Computed values

Within DFT (PBEsol), MoZn7 in Fm-3m, No. 225 is found to have an average DOS within approximately ±0.2 eV of the Fermi level of 0.298 states/eV per atom.

FeNSe2Sr in P4/mmm, No. 123 was studied in DFT (PBEsol), where its average DOS within approximately ±0.2 eV of the Fermi level equals 0.963 states/eV per atom, its spin polarization near EF equals -43.97 % and its maximum atom-resolved spin moment equals 1.333 μB.

Within DFT (PBE), TaN in P-62m (+1.6% uniaxial strain along [0001]) is found to have an average DOS within approximately ±0.2 eV of the Fermi level of 0.096 states/eV per atom.

Within DFT-LDA, NbO4Zr in P4/mmm, No. 123 (+2.4% uniaxial deformation along [001]) is found to have an average DOS within approximately ±0.2 eV of the Fermi level of 0.766 states/eV per atom, an elastic strain energy of 8.223 meV/atom and a uniaxial stress σ (positive in tension) of 10.64 GPa.

WTi3CN3 in P3m1 (+1.5% uniaxial strain along [11-20]) was studied in PW91, where its average DOS within approximately ±0.2 eV of the Fermi level equals 0.681 states/eV per atom.

N5Nb3V2 in I4/mmm, No. 139 was studied in DFT (PBEsol), where its average DOS within approximately ±0.2 eV of the Fermi level equals 0.675 states/eV per atom, its spin polarization near EF equals 17.56 % and its maximum atom-resolved spin moment equals 0.693 μB.

Within DFT (PBE), InFe2GaO6 in P-3m1 (+0.75% biaxial strain in the (10-10) plane) (remark: doubtful) is found to have an average DOS within approximately ±0.2 eV of the Fermi level of 0.593 states/eV per atom and a spin polarization near EF of 23.51 %.

Within WC, ScSi2V in Pmc21, No. 26 (+1.5% uniaxial deformation along [001]) is found to have an average DOS within approximately ±0.2 eV of the Fermi level of 0.372 states/eV per atom.

TaW6 in C2/m, No. 12 (biaxial ε∥ = -2.4%, (001) plane) was studied in r2SCAN meta-GGA (remark: doubtful: the k-mesh, or the interpolation on it, may be too coarse), where its average DOS within approximately ±0.2 eV of the Fermi level equals 0.373 states/eV per atom.

CMgNi3 in Pm-3m, No. 221 (at 9 GPa) was studied in r2SCAN meta-GGA, where its average DOS within approximately ±0.2 eV of the Fermi level equals 0.823 states/eV per atom.

Within r2SCAN meta-GGA, Al6MoNiTi in P2, No. 3 (at 7.5 GPa) is found to have an average DOS within approximately ±0.2 eV of the Fermi level of 0.479 states/eV per atom.

HfNbO6Pb2 in P4/mmm, No. 123 (sheared by +2.25% between the [110] and [001] axes) was studied in optB88-vdW, where its average DOS within approximately ±0.2 eV of the Fermi level equals 0.348 states/eV per atom.

Within PBE+D3(BJ), Sb2Se2Te in R-3m (on the lattice of Ga2Se2Te) is found to have an average DOS within approximately ±0.2 eV of the Fermi level of 0.189 states/eV per atom.

Within DFT (PBE), NiZnSn8 in C222 (+1.5% biaxial strain in the (100) plane) is found to have an average DOS within approximately ±0.2 eV of the Fermi level of 0.492 states/eV per atom, an elastic strain energy of 2.867 meV/atom and an average in-plane stress (tensile positive) of 1.246 GPa.

Within AM05, Sb in Im-3m is found to have an average DOS within approximately ±0.2 eV of the Fermi level of 0.596 states/eV per atom and a ⟨vF⟩ of 14.67 10⁵ m/s.

As2BaCoFe in I-4m2, No. 119 (+2% equibiaxial strain in (001), other strain components zero) was studied in DFT (PBEsol), where its average DOS within approximately ±0.2 eV of the Fermi level equals 0.591 states/eV per atom, its elastic strain energy equals 9.480 meV/atom and its average in-plane stress (tensile positive) equals 4.057 GPa.

Rh3Si2 in P-3m1 (-1% biaxial strain in the (0001) plane) was studied in WC, where its average DOS within approximately ±0.2 eV of the Fermi level equals 0.245 states/eV per atom.

Within DFT (PBEsol), body-centered cubic molybdenum is found to have an average DOS within approximately ±0.2 eV of the Fermi level of 0.625 states/eV per atom, a ⟨vF⟩ of 7.903 10⁵ m/s, a Hill shear modulus of 124.8 GPa, a VRH Young's modulus of 326.0 GPa, an elastic modulus C11 of 492.2 GPa and an elastic modulus C12 of 173.8 GPa. Measurements on it find a shear modulus of 122.9 GPa (300 K, Hill average from single-crystal stiffnesses), a Young's modulus of 317 GPa (bcc, 293 K), a C11 of 460 GPa (bcc, single crystal, 298 K) and a C12 of 172 GPa (cubic, single crystal, 298 K, adiabatic).

AuGaSc in P63mc, No. 186 (biaxial ε∥ = -0.8%, (0001) plane) was studied in LAK, where its average DOS within approximately ±0.2 eV of the Fermi level equals 0.576 states/eV per atom.

Within DFT-LDA, NiRu3Si4 in Pm, No. 6 is found to have an average DOS within approximately ±0.2 eV of the Fermi level of 0.427 states/eV per atom.

Ag4AsCl in R-3m, No. 166 was studied in DFT-LDA, where its average DOS within approximately ±0.2 eV of the Fermi level equals 0.199 states/eV per atom.

Within WC, Rb2AuInI6 in Fm-3m is found to have an average DOS within approximately ±0.2 eV of the Fermi level of 0.224 states/eV per atom.

CaGe4LaPd4 in C2/m, No. 12 (+3% uniaxial deformation along [010]) was studied in DFT (PBE), where its average DOS within approximately ±0.2 eV of the Fermi level equals 0.521 states/eV per atom.

CoNiCu in I4mm (+1% uniaxial strain along [110]) was studied in DFT (PBEsol), where its average DOS within approximately ±0.2 eV of the Fermi level equals 0.874 states/eV per atom, its ⟨vF⟩ equals 3.229 10⁵ m/s, its spin polarization near EF equals -63.92 %, its maximum atom-resolved spin moment equals 1.670 μB, its elastic strain energy equals 0.531 meV/atom and its uniaxial stress σ (positive in tension) equals 1.565 GPa.